{"formula": "trirutile LiFe2F6", "sg": "P4_2nm, No. 102", "xc": "r²SCAN+U", "shear modulus [GPa]": 34.9, "Young's modulus [GPa]": 91.4, "Poisson ratio": 0.31, "density [g/cm³]": 3.82, "hydrostatic bulk modulus [GPa]": 79.5, "universal anisotropy index": 1.1}
{"formula": "intermetallic Ti2Sn", "sg": "Pnma, No. 62", "xc": "r²SCAN", "states at the Fermi level [per eV per atom]": 0.55}
{"formula": "intermetallic Mn5Fe5Ga2", "sg": "C2/m, No. 12", "xc": "r²SCAN", "log moment slope with log volume": 0.71, "hydrostatic bulk modulus [GPa]": 114}
{"formula": "intermetallic Ca5AgSn4", "sg": "P4/mmm, No. 123", "xc": "r²SCAN", "calculated band gap [eV]": 0.0}
{"formula": "intermetallic PdAu7", "sg": "Fm-3m, No. 225", "xc": "r²SCAN", "plasma frequency [eV]": 6.92, "rms Fermi velocity [×10⁵ m/s]": 10.7, "resistivity times mean free path [×10⁻¹⁶ Ω m²]": 11.8}
{"formula": "intermetallic La2Mg16Pd", "sg": "R3m, No. 160", "xc": "r²SCAN", "remark": "metallic, and in good metals electrons carry most of the heat", "bulk over shear modulus": 1.67, "longitudinal sound speed [km/s]": 5.16, "transverse sound speed [km/s]": 2.97, "mean sound speed [km/s]": 3.30, "Debye temperature [K]": 341, "minimum lattice thermal conductivity [W/(m K)]": 0.74}
{"formula": "cerium zinc germanide (Ce2Zn6Ge3)", "sg": "P-62m, No. 189", "xc": "r²SCAN", "reflectance (450 nm) [%]": 58, "reflectance (550 nm) [%]": 59, "reflectance (633 nm) [%]": 58, "reflectance (650 nm) [%]": 57}
{"formula": "cobalt platinum chloride (CoPtCl6)", "sg": "C2/c, No. 15", "xc": "r²SCAN+U+rVV10", "calculated band gap [eV]": 2.1}